Simulation summary

At the ωB97X-D3(BJ) level, gaseous CF3CH2⁻ (singlet, anion of: 2,2,2-trifluoroethyl radical) shows a Hirshfeld charge summed over the atoms of the CH2 moiety of -0.54 e, a stockholder (Hirshfeld) charge on the C atom that carries no H of 0.09 e, a lowest F Hirshfeld atomic charge of -0.23 e and a most positive F net atomic charge by Hirshfeld partitioning of -0.16 e.
At the B2GP-PLYP-D3(BJ)//ωB97X-D3(BJ) level, the gas-phase dissociative electron attachment e⁻ + AlCl(OMe) → AlCl⁻ + OCH3 (remark: not checked against measurements) shows a thermochemical threshold at 0 K of 2.78 eV.
According to HSE06 + one-dimensional multiphonon theory, interstitial O in alpha-quartz SiO2 (space group P3221) (net spin 0 μB at charge 0 and 1 μB at charge -1) (remark: a lower electronic state was found; other routes probably dominate; such values missed their lab check badly, and real capture can be far faster) has a direct non-radiative multiphonon capture cross-section for holes at 300 K, defect initially in charge state -1 of 5.2e-15 cm², a direct non-radiative multiphonon capture cross-section for holes at 150 K, defect initially in charge state -1 of 7.6e-15 cm², a direct non-radiative multiphonon capture cross-section for holes at 450 K, defect initially in charge state -1 of 5e-15 cm², a Cp (300 K, direct multiphonon capture, defect charge q = -1 before capture) of 3e-08 cm³/s and an Ea(σp) near 300 K, q = -1 before capture of -0.01 eV.
According to PBE0-D3(BJ), gaseous [B(OSiMe3)3]2 has a molecular dipole moment of 0.30 D, an orbital energy of the HOMO of -7.92 eV, a calculated HOMO–LUMO gap of 7.55 eV, a vibrational zero-point energy of 1857.5 kJ/mol, a standard entropy S° at 298 K of 1232 J/(mol K) and a strongest IR band position (harmonic) of 1390 cm^-1.
At the LAK level, an O vacancy in a stack of monoclinic HfO2(001) between TaN(001) electrodes (4.4 Å from the electrode's outer plane at interface 1, in the monoclinic HfO2, at a site bonded to 3 Hf, 7.5×10¹³ per cm²) (remark: one site in one model; not checked against measurements) shows an E_f at the electrode's EF (O2 molecule reference) of 6.67 eV, an O scavenging energy with the electrode interior taking up this site's O interstitially (negative = energy gain) of 4.54 eV, a ΔE(O at this site + existing V_N in electrode → O on the N site), negative if downhill of 4.48 eV and a ΔE(O: this site → nearer interface), negative if favorable of 0.44 eV.
According to r2SCAN-D4/SMD//B3LYP-D4 with 12 explicit outer waters, the conversion of aqueous [Zn(H2O)6]²⁺ to [Zn(C4H4NO2)(H2O)5]⁺ by uptake of C4H4NO2⁻ and loss of H2O (ligand, in any protonation state: succinimidate) (remark: the same calculation in ωB97M-V/SMD missed its lab check; the method's mean absolute error on like measurements is 1.9 log units; a structure keeps a stray imaginary mode) has a log₁₀ K_bind (25 °C) of 4.9.
At the ωB97M-V//PBE0-D3(BJ) level, gaseous MoHCl4 shows a ground-state spin multiplicity, M = 2S + 1 of 2.
At the RPBE + transition-state theory with a kT/h prefactor level, a C dangling bond (backed by three C, a C on a Si site of the top layer) near the interface of SiO2 on the polar faces of 4H-SiC (model 4) (0.9 Å into the 4H-SiC from interface 1, the Si face, (0001), of 4H-SiC against SiO2, total charge 0, reaction: C-H + H′2 → C-H′ + HH′) (remark: one path at one site in one model; the same calculation in HSE06 missed its lab check) shows a log10 of the ZPE-corrected forward rate constant in s⁻¹ at 125 °C of -36.7, a log10 of the ZPE-corrected forward rate constant in s⁻¹ at 400 °C of -16.2, a log10(k_reverse [s⁻¹]) at 125 °C, incl. ZPE of -36.7 and a log10(k_reverse [s⁻¹]) at 400 °C, incl. ZPE of -16.2.
At the DFT-r2SCAN level, a free-standing 3.98 nm thick (110) film of Ta (space group Im-3m) (17 atomic layers, 300 K, current along [1-1-1]) (remark: not checked against measurements) shows a width-normalized ballistic conductance of 71.3 G₀/nm, a ballistic conductance per unit cross-sectional area of 1.39 ×10¹⁵ S/m², a (G_bal/A)/(G_bal/A)_bulk of 0.815 and a ratio of electrical conductivity to that of the bulk for a common constant relaxation time of 0.687.
At the r2SCAN+rVV10 level, V_O point defect at the 180° DW on (010) in o-Hf0.5Zr0.5O2 (Pca2_1) (with the tetragonal pattern reversed and the polar layers in register, which is locally Pbca, cations ordered in planes that alternate along c, at +1% biaxial strain across the polar axis, charge +2, defect at (0.25, 0.75, 0.25) of the non-polar parent's cell, 3-fold O site, one defect per 53 Å² of wall, wall moving with oxygen crossing the cation plane) (remark: not checked against measurements) shows a domain-wall propagation barrier in the absence of the defect, at equal wall area of 0.780 eV.
At the r2SCAN+rVV10 level, a freestanding Al2O3 thin film with (001) surfaces and 6 cation layers derived from the bulk θ structure (C2/m) (hkl for a 11.8 × 2.9 × 5.6 Å cell, 2×1 in-plane cell, +2 HF per face per 34 Å²) (remark: not checked against measurements) shows a mean interplanar spacing of cation planes 1 and 2 over both film surfaces, indexed from each surface inwards of 2.604 angstrom, a mean interplanar spacing of cation planes 2 and 3 over both film surfaces, indexed from each surface inwards of 2.840 angstrom and a mean interplanar spacing of cation planes 3 and 4 over both film surfaces, indexed from each surface inwards of 2.605 angstrom.
According to rev-vdW-DF2//r2SCAN+rVV10, the etch step (*Si)2(*SiCl)SiCl + HCl(g) → (*Si)2SiCl2 + *SiHCl (HCl breaking the Si-Si dimer bond; biaxially strained by +2%) on Si(100)-(2×1), with one Cl on each dimer atom (1.23 nm² cell) (remark: not checked against measurements) has a binding energy of the reactant to the surface (negative if bound) of -0.15 eV and a product energy relative to the separated reactants of -0.29 eV.
At the LAK on r2SCAN geometries level, a Ga atom (neighbours O at 1.81, 1.86 and 1.89 Å; nearest metal Zn at 2.54 Å; 2.2 Å from the defect) with the most spin in its sphere at an O vacancy holding one H (charge 0; as H on metal; the missing O was bonded to 1 Ga and 3 Zn; nearest metals Zn at 1.7 Å, Zn at 2.0 Å, Ga at 2.2 Å, Zn at 2.7 Å and Ga at 3.3 Å) in non-crystalline Ga-Zn oxide of metal composition Ga:Zn = 1:1 (remark: not checked against measurements; a learned potential made the glass; the isotropic part lacks core polarization; this form is never the stable one in HSE06) shows an a_iso for ⁶⁹Ga of 1511 MHz, a ⁶⁹Ga principal HFCC (smallest in magnitude) of 1439 MHz, a gallium-69 principal hyperfine parameter A of intermediate magnitude of 1447 MHz and a ⁶⁹Ga hyperfine principal value (largest in magnitude) of 1646 MHz.
At the DFT-r2SCAN level, the bound O–vacancy pair, with the vacancy on the Ir site, in AlIr (space group Pm-3m) (O with 4 Al and 1 Ir neighbors) (remark: the real crystal is probably full of vacancies, unlike this ideal one) shows a d_min(O-Al) of 2.00 angstrom, a d_min(O-Ir) of 2.10 angstrom and a distance from O to the nearest ideal Ir lattice site (vacant) of 1.16 angstrom.
According to B3LYP-D4/C-PCM with 12 explicit outer waters, the aqueous [Ni(C2H3N3)(H2O)5]²⁺ ion (octahedral, triplet, ligand bound by 1 ring N, protonated at ring N; ligand, in any protonation state: 1,2,3-triazole) has a mean length of the bonds between Ni and the ligand's endocyclic N of 2.080 angstrom, a mean bond length ⟨Ni–Ow⟩ of 2.111 angstrom, a number of solute–H···OH₂ hydrogen bonds to the outer waters of 10 and a number of solute–outer water hydrogen bonds with the solute as acceptor of 4.
According to DFT-r2SCAN, polar orthorhombic (Pca21) ZrO2 with Ga on 6.25% of the cation sites and compensating vacancies on 1.56% of the O sites ((001) film at 0% biaxial strain, one quasi-random Zr30Ga2O63 cell, single domain, axis 1 the long one and 3 along the polarization as counted from fluorite) (remark: not checked against measurements) has a piezoelectric constant e33 of -1.11 C/m2, a piezoelectric constant e31 of -1.54 C/m2, a piezoelectric constant e32 of -1.93 C/m2, a piezoelectric constant e15 of -0.25 C/m2 and a piezoelectric constant e24 of 0.99 C/m2.
According to r2SCAN+rVV10, a C atom (bonded to H and 2 C, and to Ni of the surface) of intact adsorbed thiophene on clean NiSi(010) slab (Miller indices referred to the Pnma cell with b shortest) (at a coverage of 0.89/nm²) (remark: the thin slab distorts; the surface is metastable, as it has a lower form) has a length of the C–H bond of 1.08 angstrom, a minimum C–C bond length of 1.39 angstrom, a longest C–C bond length of 1.51 angstrom, a C(adsorbate)-Ni(surface) bond distance of 2.11 angstrom and a vertical position with respect to the top non-H surface atom prior to adsorption of 2.1 angstrom.
At the HSE06 ΔSCF level, an O atom (bonded to 4 In at 2.19 to 2.26 Å; 5.6 Å into the amorphous In2O3 from the interface) in a stack of a-HfO2/a-In2O3 stack (remark: atoms' shifts narrowly missed their lab check; one small model of the interface) shows a ΔBE(O 1s) vs. the amorphous In2O3 interior mean of -0.41 eV.
According to PW6B95-D3(BJ)//ωB97X-D3(BJ), the IrF6···CH3OH precursor complex on the gas-phase protolysis pathway to Ir(CH3O)F5 + HF (S = 3/2) (remark: not checked against measurements; strong spin-orbit coupling is left out) has a H_rel (298 K, separated reactants as zero) of -14.3 kJ/mol.
At the DFT-r2SCAN level, the Σ3 [1-10] (22-1)/(001) asymmetrical tilt grain boundary in diamond-structure carbon (remark: not checked against measurements; a lower structure may exist) shows a reversible work of separation into plain, relaxed crystal faces of 9.87 J/m^2.
According to r2SCAN-D4/SMD//B3LYP-D4 with no outer waters and a literature proton hydration energy, the aqueous half-reaction [Cu(C2H3N3)(H2O)5]²⁺ + e⁻ ⇌ [Cu(C2H3N3)(H2O)2]⁺ + 3 H2O (ligand, in any protonation state: 1,2,3-triazole) (remark: the same calculation in ωB97M-V/SMD missed its lab check; the method's mean absolute error on like measurements is 0.26 V) has a standard electrode potential vs SHE of 0.48 V.
According to ωB97M-V//ωB97X-D3(BJ), the SBr⁺ + O dissociation pathway of isolated SOBr⁺ (remark: not checked against measurements) has a ΔE_diss(0 K) of 4.64 eV.
According to optB88-vdW//rev-vdW-DF2, SiH3Cl adsorbed on the Mo (110) facet (remark: the same calculation in rev-vdW-DF2 missed its lab check on binding energies; some starts fell apart, so it may be short-lived) has a free energy of adsorption with harmonic vibrational contributions at 200 °C and 10 Pa of -1.18 eV, a free energy of adsorption with harmonic vibrational contributions at 300 °C and 10 Pa of -0.93 eV and a free energy of adsorption with harmonic vibrational contributions at 400 °C and 10 Pa of -0.68 eV.
According to transition-state theory with Eckart tunneling on ωB97M-V//ωB97X-D3(BJ), the gas-phase activation of HCl by Ir(Me-amd)(CO)2 to give the oxidative addition product IrH(Me-amd)Cl(CO)2 (Me-amd: N,N'-dimethylacetamidinate) (remark: this method missed its lab check on rates; may be far slower at low pressure) has a log10 of the reaction efficiency k/k_coll at 100 °C in the high-pressure limit of -11.9, a log10 of the reaction efficiency k/k_coll at 200 °C in the high-pressure limit of -10.3, a log10 of the reaction efficiency k/k_coll at 300 °C in the high-pressure limit of -9.3 and a log10 of the reaction efficiency k/k_coll at 400 °C in the high-pressure limit of -8.5.
According to transition-state theory with Eckart tunneling on ωB97M-V//ωB97X-D3(BJ), the gas-phase insertion SnCl4 + SiF2 → Sn(SiClF2)Cl3 (remark: this method missed its lab check on rates; may be far slower at low pressure) has a log10 k_HPL at 100 °C (k in cm³/molecule/s) of -16.7, a log10 k_HPL at 200 °C (k in cm³/molecule/s) of -16.2, a log10 k_HPL at 300 °C (k in cm³/molecule/s) of -15.8 and a log10 k_HPL at 400 °C (k in cm³/molecule/s) of -15.5.
According to HSE06 on r2SCAN geometries, an O atom (bonded to 3 Ga; 2.32 Å from the defect) at interstitial H (charge +1; as a hydroxyl; nearest metals Ga at 2.4 Å, Ga at 2.6 Å, Ga at 2.6 Å, Ga at 3.1 Å and Ga at 3.4 Å) in amorphous Ga2O3 (remark: such values missed their lab check; a learned potential made the glass; includes a lasting rearrangement of the glass) has a ¹⁷O C_Q of 5.91 MHz.
According to DFT-HSE06, the complex formed by P replacing Si and F replacing C in 4H-SiC (lowest-energy structure taken separately for each charge) (remark: not checked against measurements) has an ε(+1/0) − E_VBM at ΔV/V = -1.5% (hydrostatic) of 2.459 eV, an ε(+1/0) − E_VBM at ΔV/V = +1.5% (hydrostatic) of 2.464 eV and a (+1/0) charge transition level above the VBM at +1% strain under uniaxial stress along [100], most favorable defect orientation of 2.459 eV.
At the RPBE//rev-vdW-DF2 level, the reaction Ti(CH3CH(CH3)O)(NH)* → Ti(CH3CH(CH3)OH)N* on N/Ti-terminated TiN(100) (remark: this method puts whole depositions too far uphill) shows a ΔE_rxn (species adsorbed separately) of 1.70 eV.
At the r2SCAN-D4//ωB97X-D3(BJ) level, the gas-phase protolysis WH2Cp2 + HCl → WHCp2Cl + H2 (remark: the same calculation in ωB97M-V missed its lab check on transition metals' reaction enthalpies) shows a ΔH_rxn at 298 K of -58.9 kJ/mol.
According to r2SCAN-D4/SMD//B3LYP-D4, the reaction of H3O⁺(aq) with the GaAs model cluster Ga(OH)2(H2O)-AsH2 that hydrolyzes the Ga–As bond (4 additional explicit water molecules, 1 M etchant, hydrolysis) (remark: this method missed its lab check; no saddle was found, so a constrained structure stands in for it; in ωB97M-V/SMD it lies below a neighboring minimum, so is no barrier from that side; includes the metal's uptake of water; the metal may hold too few waters) has a ΔG of TS2 vs. separated reactants (Ga–As cleavage, 25 °C) of -1.4 kJ/mol.
At the optB88-vdW//rev-vdW-DF2 level, TaNI4* dissociation to TaNI3* + I* over ε-TaN(10-11) with N termination (remark: this method puts whole depositions too far uphill) shows a ΔE_rxn (species adsorbed separately) of -1.19 eV.
At the DFT-r2SCAN level, the N_i–P_Cu defect pair in Cu (space group Fm-3m) (periodic simulation cell of 108 sites) shows a N–P distance in the lowest-energy configuration found of 1.67 angstrom.